Computed values

## GeMn3 (No. 194), +2.4% biaxial strain in the (10-10) plane
PET-OMat-S (machine-learned potential) results
volume: 12.2 Å³/atom